Calculated properties

According to HSE06, interstitial hydrogen near the interfaces of a HfO2/SiO2 bilayer dielectric on Si(001) (2.8 Å into amorphous SiO2 from interface 3 (second SiO2/HfO2 interface), bonded to 1 O at charge +1 and to 1 Hf at charge -1) (remark: one site in one model) has a total spin magnetization in charge state +1 of 0.00 Bohr magnetons, a length of the shortest bond formed by the H atom, with O, charge state +1 of 0.976 Å and an atomic charge of H in the intrinsic atomic orbital basis, charge state +1 of 0.40 e. According to HSE06, S-decorated O vacancy near the interface of amorphous HfO2 on amorphous SiO2 (0.3 Å into the a-HfO2 from interface 1) (remark: one site in one model; the passivant doesn't stay bonded at the defect) has a total spin magnetization in charge state +5 of 1 Bohr magnetons, a length of the shortest bond formed by the S atom, with O, charge state +5 of 1.441 Å, an atomic charge of S in the intrinsic atomic orbital basis, charge state +5 of 1.16 e and a largest atomic Hirshfeld spin population, on S, charge state +5 of 0.53 Bohr magnetons. At the HSE06 level, substitutional Sc on an Hf site near the amorphous HfO2/amorphous InGaZn4O7 interface (z = 0.7 Å into a-HfO2 (z = 0 at interface 1), bonding neighbors: 5 O) (remark: one site in one model) shows a total spin magnetization in charge state -1 of 0.00 Bohr magnetons, a length of the shortest bond formed by the Sc atom, with O, charge state -1 of 1.944 Å and an atomic charge of Sc in the intrinsic atomic orbital basis, charge state -1 of 1.30 e. According to HSE06, near-interfacial V_O in an amorphous ZrO2/Al2O3 bilayer, both layers amorphous (z = 4.1 Å into a-Al2O3 (z = 0 at interface 1), bonding neighbors: 3 Al) (remark: one site in one model) has a total spin magnetization in charge state 0 of 0.00 Bohr magnetons and a d(Al–Al), shortest across the vacancy in the 0 charge state of 2.49 Å. At the HSE06 level, a vacant Ge site near the boundary between Al2O3 and a Ge(001) substrate (0.6 Å into the Ge from interface 1, the upper (001) face of Ge against Al2O3, at a site bonded to 2 Ge + 2 O) (remark: one site in one model; its rebonding leaves an atom further out short of a bond) shows a total spin magnetization in charge state 0 of 0.00 Bohr magnetons and a d(Ge–Ge), shortest across the vacancy in the 0 charge state of 2.81 Å. According to HSE06, near-interface Ti_Si in SiO2/4H-SiC (polar faces) (1.3 Å into the amorphous SiO2 from interface 2, the C face, (000-1), of 4H-SiC against SiO2, at a site bonded to 1 C + 3 O) (remark: one site in one model) has a total spin magnetization in charge state 0 of 0.00 Bohr magnetons, a length of the shortest bond formed by the Ti atom, with O, charge state 0 of 1.743 Å and an atomic charge of Ti in the intrinsic atomic orbital basis, charge state 0 of 1.45 e. According to HSE06, N on Si's site with added H near the interface of nitrided SiO2 on Si(001) (d_int = 2.6 Å (in Si, from interface #1)) (remark: one site in one model; the passivant doesn't stay bonded at the defect) has a total spin magnetization in charge state 0 of 0.00 Bohr magnetons. According to HSE06, In on Hf's site near the interface of amorphous HfO2 on amorphous In2O3 (0.4 Å into the amorphous HfO2 from interface 1, at a site bonded to 6 O) (remark: one site in one model) has a total spin magnetization in charge state -1 of 0.00 Bohr magnetons, a length of the shortest bond formed by the In atom, with O, charge state -1 of 2.101 Å and an atomic charge of In in the intrinsic atomic orbital basis, charge state -1 of 1.23 e. According to HSE06, near-interfacial V_O in an amorphous La2O3/SiO2 bilayer, both layers amorphous (z = 2.9 Å into a-La2O3 (z = 0 at interface 2), bonding neighbors: 4 La) (remark: one site in one model; the carrier is trapped on other atoms nearby) has a total spin magnetization in charge state +1 of 1 Bohr magnetons, a d(La–La), shortest across the vacancy in the +1 charge state of 3.90 Å and a largest atomic Hirshfeld spin population, on La, charge state +1 of 0.27 Bohr magnetons. According to HSE06, near-interface Ga dangling bond (N3 backbonds) + OH, SiO2 on polar GaN (0.6 Å inside GaN from interface 1, SiO2/GaN on the (0001) Ga face) (remark: one site in one model; the passivant also bonds to other atoms; its depth differs with its charge) has a total spin magnetization in charge state +2 of 0.00 Bohr magnetons. According to HSE06, nitrogen vacancy near the Si2N2O/Si(001) interface (z = 3.3 Å into a-Si2N2O (z = 0 at interface 1), bonding neighbors: 3 Si) (remark: one site in one model) has a total spin magnetization in charge state +1 of 0.00 Bohr magnetons and a d(Si–Si), shortest across the vacancy in the +1 charge state of 2.70 Å. According to HSE06, Ga replacing Si near the interface of SiO2 on the polar Al0.25Ga0.75N surfaces (a-SiO2, 2.3 Å from interface 1 on metal-polar Al0.25Ga0.75N(0001), site with 4 O neighbours) (remark: one site in one model) has a total spin magnetization in charge state 0 of 1 Bohr magnetons, a length of the shortest bond formed by the Ga atom, with O, charge state 0 of 1.754 Å, an atomic charge of Ga in the intrinsic atomic orbital basis, charge state 0 of 1.15 e and a largest atomic Hirshfeld spin population, on N, charge state 0 of 0.79 Bohr magnetons. According to HSE06, V_O near the a-Al2O3/β-Ga2O3(-201) interface (z = 3.1 Å into a-Al2O3 (z = 0 at interface 1), bonding neighbors: 3 Al) (remark: one site in one model) has a total spin magnetization in charge state +2 of 0.00 Bohr magnetons and a d(Al–Al), shortest across the vacancy in the +2 charge state of 3.77 Å. According to HSE06, an O vacancy with 2 N in place of 2 O beside it near the interface of orthorhombic Hf0.5Zr0.5O2(100) on amorphous SiO2 (located 0.3 Å inside the orthorhombic Hf0.5Zr0.5O2 layer from interface 1) (remark: one site in one model) has a total spin magnetization in charge state +3 of 1 Bohr magnetons and a largest atomic Hirshfeld spin population, on N, charge state +3 of 0.56 Bohr magnetons. At the HSE06 level, C on Si's site with added H near the interface of pseudomorphic Si0.75Ge0.25 on Si(001) (d_int = 3.4 Å (in Si, from interface #1)) (remark: one site in one model) shows a total spin magnetization in charge state +1 of 0.00 Bohr magnetons. At the HSE06 level, S-decorated O vacancy near the interface of amorphous HfO2 on amorphous InGa3Zn2O8 (0.7 Å into the a-InGa3Zn2O8 from interface 1) (remark: one site in one model) shows a total spin magnetization in charge state +6 of 0.00 Bohr magnetons, a length of the shortest bond formed by the S atom, with O, charge state +6 of 1.480 Å and an atomic charge of S in the intrinsic atomic orbital basis, charge state +6 of 1.71 e.